Calculated properties

According to r2SCAN, CaHg3 in P63/mmc has a crystallographic density Dx of 10.85 g/cm3, a decomposition energy (negative if stable) of -39 meV per atom, a cohesive energy of 1.30 eV/atom and a total density of states (TDOS) at EF of 0.41 per eV per atom.
At the PBEsol level, CaSnH in P4/nmm shows a crystallographic density Dx of 4.52 g/cm3 and a total density of states (TDOS) at EF of 0.17 per eV per atom.
At the PBEsol level, VWP2 in P63/mmc shows a crystallographic density Dx of 9.08 g/cm3 and a total density of states (TDOS) at EF of 0.55 per eV per atom.
According to r2SCAN+rVV10, WSi2P4 in P6_3/mmc has a crystallographic density Dx of 4.64 g/cm3, a decomposition energy (negative if stable) of -10 meV per atom and a cohesive energy of 4.89 eV/atom.
According to r2SCAN+rVV10, In2Te3Se2 in C2/m has a crystallographic density Dx of 5.54 g/cm3, a decomposition energy (negative if stable) of 17 meV per atom and a cohesive energy of 3.01 eV/atom.
At the r2SCAN+rVV10 level, ZnInGaTe4 in I-4 shows a crystallographic density Dx of 5.64 g/cm3, a decomposition energy (negative if stable) of 4 meV per atom and a cohesive energy of 2.94 eV/atom.
According to r2SCAN+rVV10, Fe3Pt2Ga in Cmmm has a crystallographic density Dx of 12.91 g/cm3, a decomposition energy (negative if stable) of 47 meV per atom, a cohesive energy of 5.32 eV/atom and a total density of states (TDOS) at EF of 0.42 per eV per atom.
At the r2SCAN level, LiMg2Ru in Fm-3m shows a crystallographic density Dx of 4.08 g/cm3, a decomposition energy (negative if stable) of 134 meV per atom, a cohesive energy of 2.79 eV/atom and a total density of states (TDOS) at EF of 0.41 per eV per atom.
According to r2SCAN, PdAg4Cd2In2 in Fmmm has a crystallographic density Dx of 9.81 g/cm3, a decomposition energy (negative if stable) of 69 meV per atom, a cohesive energy of 2.63 eV/atom and a total density of states (TDOS) at EF of 0.24 per eV per atom.
At the r2SCAN level, AlWSbO6 in P3 shows a crystallographic density Dx of 5.99 g/cm3, a decomposition energy (negative if stable) of 61 meV per atom and a cohesive energy of 5.75 eV/atom.
At the r2SCAN+rVV10 level, Rb4PbBr6 in R-3c shows a crystallographic density Dx of 4.15 g/cm3, a decomposition energy (negative if stable) of -7 meV per atom and a cohesive energy of 3.14 eV/atom.
According to r2SCAN, Nb3Au2 in I4/mmm has a crystallographic density Dx of 12.63 g/cm3, a decomposition energy (negative if stable) of -33 meV per atom, a cohesive energy of 5.42 eV/atom and a total density of states (TDOS) at EF of 0.68 per eV per atom.